DFT results

bare Cu(111), surface Cu atom (bonded to 9 Cu, and to O of the adsorbate; 0.1 Å above the adsorbate-free surface's top heavy atom) beside intact adsorbed EtOH, coverage 1.14 per nm²
functional: r2SCAN ΔSCF on r2SCAN+rVV10 geometries
Cu 2p3/2 BE (vs. E_F, one-point calibration to experiment): 932.42 eV
ΔE_B(Cu 2p3/2) relative to the substrate line: -0.38 eV
ΔBE_initial(Cu 2p3/2) vs. substrate peak: -0.38 eV
core-hole screening contribution to the Cu 2p3/2 BE shift relative to the substrate signal: 0.00 eV